N substituting for C at the SiO$_2$/4H-SiC(0001) interface, 1.74·10¹⁴ at./cm² by hybrid DFT (HSE06) (remark: a nearly equal site gives another shift; includes band bending; a lone dopant may differ; an idealized interface; this method failed its lab check) -> electron potential energy step due to the dopant, SiO$_2$ side minus SiC side -1.24 eV
cubic ZrO$_2$(110) (distorted by relaxation) deposited on cubic Fe(110) by r2SCAN+rVV10 (remark: an idealized interface; this method failed its lab check) -> frozen-ion inverse interfacial capacitance -0.9 m²/F, ΔEOT (frozen ions) -0.3 Å
ferroelectric orthorhombic HfO$_2$(100) deposited on orthorhombic CaSO$_4$(010) by r2SCAN+rVV10 -> shortest interatomic distance across the interface 2.31 Å
amorphous Al$_2$O$_3$ with a Zr metal gate by DFT (r2SCAN) (remark: a learned potential made the glass) -> Φ$_m$ of the separated electrode 3.417 eV, work of separation with slabs frozen at the interface geometry 3.428 J/m²
L10 NbIr(101) on top of orthorhombic Si$_2$N$_2$O(010) by r2SCAN+rVV10 with HSE06 band edges (remark: this method failed a lab check: a barrier's change between two metals on one substrate) -> E$_c$ − E$_F$ at the interface 3.85 eV, E$_F$ − E$_v$ at the interface 2.80 eV
amorphous Ti$_{0.6}$Al$_{0.4}$O$_{1.8}$ on top of Si by DFT (r2SCAN) (remark: a learned potential made the glass; this method failed its lab check) -> volumetric mass density of the gate dielectric 3.137 g/cm3, high-frequency dielectric constant of the insulator 3.793
monoclinic Ga$_2$O$_3$(100) deposited on rock-salt MgO(100) by r2SCAN+rVV10 -> work of separation per unit interface area 2.06 J/m², shortest interatomic distance across the interface 2.05 Å, dipole at the interface 1.34 eV
A15 Nb$_3$Te(111) deposited on cubic HfO$_2$(111) by r2SCAN+rVV10 (remark: this method failed a lab check: work of separation) -> work of separation per unit area 2.07 J/m²
amorphous Al$_{0.5}$Si$_{0.5}$N$_{1.17}$ on top of 1L WSe$_2$ by dielectric-dependent PBE0 (remark: a learned potential made the glass; this method failed its lab check) -> calculated insulator band gap 4.263 eV
α2-Ti$_3$Al(0001) deposited on cubic BaTe(100) by r2SCAN+rVV10 -> shortest interatomic distance across the interface 2.76 Å, interfacial dipole energy 1.72 eV
film of ErH₂ on Ge (110) by DFT (r2SCAN) -> interface energy 0.50 J/m²
amorphous Y0.7Al0.3O1.29N0.14 on 4H-SiC by DFT (r2SCAN) (remark: a learned potential made the glass) -> volumetric mass density of the gate dielectric 4.453 g/cm3, high-frequency dielectric constant of the insulator 3.676
NiAs-type RhTe(10$\bar{1}$0) on top of rhombohedral NaInSe$_2$(10$\bar{1}$4) by r2SCAN+rVV10 with HSE06 band edges (remark: this method failed a lab check: a barrier's change between two metals on one substrate) -> E$_c$ − E$_F$ at the interface 0.82 eV, E$_F$ − E$_v$ at the interface 0.96 eV
film of Pt(111) on SnO2-terminated BaSnO$_3$(001) by r2SCAN+rVV10 (remark: this method failed a lab check: a work of adhesion's change between two substrates) -> interface separation energy 1.80 J/m², work of adhesion (capped at twice the metal surface energy) 1.80 J/m², contact angle 98 °
1T-PdTe$_2$(0001) deposited on orthorhombic NiSi(001) by r2SCAN+rVV10 -> work of separation per unit area 1.38 J/m², shortest interatomic distance across the interface 2.47 Å, contact potential difference Φ(PdTe$_2$) − Φ(NiSi) 0.27 eV
cubic YZn(111) deposited on cubic NdSe(100) by r2SCAN+rVV10 -> work of separation per unit area 1.46 J/m², shortest interatomic distance across the interface 2.62 Å, contact potential difference Φ(YZn) − Φ(NdSe) 1.22 eV
tetragonal Ta$_2$Si(101) deposited on monoclinic TaON(111) by r2SCAN+rVV10 -> shortest interatomic distance across the interface 1.91 Å, interfacial dipole energy -0.50 eV
tetragonal Nb$_3$B$_2$(100) deposited on cubic Ca$_3$SnO(110) by r2SCAN+rVV10 -> shortest interatomic distance across the interface 2.55 Å, interfacial dipole energy 1.90 eV
TaS$_2$/GaN(000$\bar{1}$) interface by DFT (r2SCAN) -> interface energy 0.73 J/m²
In(101) on YTaO4(−111) (M′-fergusonite structure) by r2SCAN+rVV10 -> interfacial separation 2.32 Å
cubic BaF$_2$(111) deposited on hexagonal WC(10$\bar{1}$1) by r2SCAN+rVV10 (remark: this method missed its lab check) -> film electronic permittivity (out-of-plane) 2.30
cubic Fe(100) deposited on rock-salt NaI(100) by r2SCAN+rVV10 (remark: this method failed a lab check: work of separation) -> work of separation per unit area 0.45 J/m²
Fm-3m KI(100) on Pm-3m RbGeI3(110) by r2SCAN+rVV10 -> work of separation per unit area 0.15 J/m², shortest interatomic distance across the interface 3.34 Å, interfacial dipole energy -0.36 eV
cubic AlAs(100)/rhombohedral Ba$_2$NF(10$\bar{1}$4) by r2SCAN+rVV10 with HSE06 band edges -> E$_v$(AlAs) - E$_v$(Ba$_2$NF) 0.81 eV, E$_c$(AlAs) - E$_c$(Ba$_2$NF) 0.95 eV
TiZn$_2$/Si(001) interface by DFT (r2SCAN) -> interface energy 0.70 J/m²
cubic ScPd$_3$(100) deposited on cubic CaSe(100) by r2SCAN+rVV10 -> shortest interatomic distance across the interface 2.55 Å, interfacial dipole energy 1.51 eV
junction between AlN and Al$_{0.75}$Ga$_{0.25}$N (substrate: Al$_{0.8125}$Ga$_{0.1875}$N(0001)) by HSE06 + spin-orbit coupling (remark: this method failed a lab check: barrier for holes) -> E$_v$(AlN) - E$_v$(Al$_{0.75}$Ga$_{0.25}$N) -0.130 eV
film of Cd(0001) on YF$_3$(111) by r2SCAN+rVV10 (remark: this method failed a lab check: a work of adhesion's change between two substrates) -> interface separation energy 0.37 J/m², work of adhesion (capped at twice the metal surface energy) 0.37 J/m², contact angle 101 °
amorphous Al$_2$O$_3$ with a largely disordered CdMo metal gate, with 2 interfacial O atoms per nm² by DFT (r2SCAN) (remark: a learned potential made the glass) -> Φ$_m$ of the separated electrode 4.531 eV, work of separation with slabs frozen at the interface geometry 1.795 J/m²
orthorhombic W$_2$C(010) deposited on cubic YB$_{12}$(111) by r2SCAN+rVV10 -> work of separation per unit area 5.10 J/m², shortest interatomic distance across the interface 1.73 Å, contact potential difference Φ(W$_2$C) − Φ(YB$_{12}$) -0.41 eV
Bi/AlAs(110) interface by DFT (r2SCAN) -> interface energy 0.71 J/m²
tetragonal GeO$_2$(100)/cubic Hg$_3$S$_2$Cl$_2$(100) by r2SCAN+rVV10 with HSE06 band edges -> E$_v$(GeO$_2$) - E$_v$(Hg$_3$S$_2$Cl$_2$) -1.44 eV, E$_c$(GeO$_2$) - E$_c$(Hg$_3$S$_2$Cl$_2$) -0.76 eV